According to r²SCAN, an O atom (bonded to 3 In; 3.38 Å from the defect) at an O vacancy (charge +2; the missing O was bonded to 3 In; nearest metals In at 2.0 Å, In at 2.5 Å, In at 3.4 Å, In at 3.5 Å and In at 3.7 Å) in amorphous In-Zn oxide (In:Zn = 2:1) (remark: not checked against measurements; a learned potential made the glass; without the cell's charged background, about 0.2 eV higher per unit of positive charge; with the core hole its sign may differ) has an initial-state O 1s binding-energy shift (relative to its element's mean in the defect-free film) of -0.51 eV and an initial-state O 1s binding-energy shift (relative to the same atom without the defect) of -0.20 eV. According to r²SCAN, an O atom (bonded to 1 In, 2 Ga and 1 Zn; 3.59 Å from the defect) at interstitial H (charge -1; as H on metal; nearest metals Ga at 1.7 Å, Zn at 1.7 Å, Zn at 2.7 Å, Ga at 3.3 Å and Ga at 3.3 Å) in amorphous form of InGaZnO₄ (remark: not checked against measurements; a learned potential made the glass; usually not the lowest form at this charge; includes a lasting rearrangement of the glass; without the cell's charged background, about 0.2 eV higher per unit of positive charge; with the core hole its sign may differ) has an initial-state O 1s binding-energy shift (relative to its element's mean in the defect-free film) of 0.41 eV and an initial-state O 1s binding-energy shift (relative to the same atom without the defect) of 0.12 eV.